formula; system; theory; remark; effective phonon energy (charge -1, along the -1/-2 configuration coordinate) [meV]; relaxation energy (charge -2, from the geometry of charge -1) [eV]; Huang Rhys factor (charge -2, from the geometry of charge -1); effective phonon energy (charge -2, along the -1/-2 configuration coordinate) [meV]; emission width at 0 K (electron capture at charge -1) [eV]
monoclinic hafnium oxide; calcium substituting for hafnium, spin magnetic moments of 1 and 0 μB in charge states -1 and -2, respectively; DFT-r2SCAN; "one charge is never the lowest (negative U); such values missed their lab check"; 21; 0.39; 6.7; 31; 0.40